First-principles data

Compound	Space group	Theory	Remark	Formation energy per atom [eV/atom]
Ir2NbVO8	Pmmm	BLYP	-	-1.74
AZTS	P-42c, #112	mBEEF	doubtful: it includes the strain energy of another functional's geometry	-0.45
C2As2Te3	Pnma, #62	r²SCAN+rVV10	-	1.00
ScLuH2ClI3	P3m1, #156	r²SCAN+D3(BJ)	-	-1.52
RuZrWN2 (ruthenium zirconium tungsten nitride)	R3m, #160	SG4	-	-0.56
Ti6GeSb	Pm-3, #200	HSE06	doubtful: it includes the strain energy of another functional's geometry	-0.39
KCdCO3H	P-6m2, #187	SevenNet-l3i5+D3(BJ) (machine-learned potential)	-	-1.22
Cu2CdIn2Se5	Cm	HSE06	-	-0.62